HSE06 run on orthorhombic zirconium gold carbide (Zr2AuC) [Cmcm] (remark: doubtful: it includes the strain energy of another functional's geometry) finished: formation enthalpy = -0.84 eV per atom
GGA-PBEsol run on tetragonal cesium calcium fluoride (Cs4CaF5) [I4/m], neutral interstitial calcium (Ca_i), supercell size: 30 atoms finished: mean density of states in a window of roughly ±0.4 eV centred on EF = 0.228 states/eV per atom
SCAN+rVV10 run on tetragonal intermetallic TaIr5Al4 [P4/mmm] finished: mean density of states in a window of roughly ±0.4 eV centred on EF = 0.184 states/eV per atom
GGA-PBEsol run on orthorhombic intermetallic PdSn(110) [Pnma], 8.3 Å thick film finished: electron work function = 4.41 eV
optB88-vdW run on tetragonal intermetallic Co3Pt4Cu(110) [P4/mmm], 7.6 Å thick film finished: mean density of states in a window of roughly ±0.2 eV centred on EF = 1.307 states/eV per atom, degree of spin polarisation around EF = -61.29 %, highest spin magnetic moment among all atomic sites = 2.040 μB
SevenNet-0 (machine-learned potential) run on Co7Pt3 [C2/m], (100) surface, 12.8 Å film finished: E_surf = 1.85 J/m2
GGA-PBEsol run on hexagonal titanium manganese phosphide (Ti6MnP2) [P-62m] finished: cell volume per atom = 14.3 Å³ per atom
GGA-PBEsol run on tetragonal intermetallic TiNi4Al5(110) [P4/mmm], 8.0 Å thick film finished: E_surf = 1.83 J/m2
HSE06 run on ZrNbB2 [Amm2] finished: mean density of states in a window of roughly ±0.4 eV centred on EF = 0.287 states/eV per atom
HSE06 run on monoclinic intermetallic Au3CuIn(001) [P21/c], 12.5 Å thick film (remark: doubtful: it includes the strain energy of another functional's geometry) finished: E_surf = 0.92 J/m2
optPBE-vdW run on hexagonal YGaO3 [P63cm], copper replacing gallium (Cu_Ga), 1 out of 6 finished: substitution energy E_sub = 3.79 eV
HSE06 run on MgY2CoC [P4/mmm], Pd substituting for Co, 1 in 6 finished: mean density of states in a window of roughly ±0.4 eV centred on EF = 0.453 states/eV per atom
r²SCAN run on monoclinic magnesium scandium hafnium nitride (MgSc2HfN4) [P2/m], neutral scandium vacancy (V_Sc) (site 2 of 2), relative to the pure elements, supercell of 32 atoms finished: ΔEf = 10.19 eV
BEEF-vdW run on tetragonal plutonium telluride (PuTe2) [P4/nmm], (101) surface plane, 7.8 Å thick film finished: electron work function = 5.13 eV
HSE06 run on orthorhombic barium gold tin sulfide (BaAu2SnS4) [I222], (010) surface plane, 7.7 Å thick film finished: ionization potential = 6.77 eV
HSE06 run on L12 TiAl3 [Pm-3m], molybdenum replacing titanium (Mo_Ti), 1 out of 8 finished: mean density of states in a window of roughly ±0.4 eV centred on EF = 0.465 states/eV per atom
r²SCAN run on monoclinic lanthanum platinum germanide (La3Pt4Ge2) [C2/m], (010) surface plane, 8.6 Å thick film finished: electron work function = 3.69 eV
r²SCAN run on ScTi2NbC4 [Imma] finished: mean density of states in a window of roughly ±0.4 eV centred on EF = 0.158 states/eV per atom
HSE06+D3(BJ) run on monoclinic TiHfZrTaSe8 [P2/m] finished: formation enthalpy = -1.28 eV per atom
optB88-vdW run on trigonal magnesium zinc molybdenum nitride (MgZnMo2N4) [P-3m1], phosphorus replacing nitrogen (P_N) (next to 3 Mg and 3 Mo), 1 out of 16 (remark: doubtful: it includes the strain energy of another functional's geometry) finished: substitution energy E_sub = 3.41 eV
r²SCAN run on Ta2V4RhNi [Pm] finished: calculated Eg = 0.00 eV
rVV10 run on monoclinic hafnium titanium tin sulfide (Hf2Ti2SnS10) [C2/m], sheet, layer count 1 finished: formation enthalpy = -1.23 eV per atom
GGA-PBEsol run on tetragonal intermetallic YAgCu [I4mm], scandium replacing yttrium (Sc_Y), 1 out of 9 finished: substitution energy E_sub = 0.01 eV
r2SCAN+D3(BJ) run on Mg2CdZn4O7 [R3m], neutral Zn vacancy (site 1 of 4), 42-atom cell, from the pure elements finished: ΔEf = 6.41 eV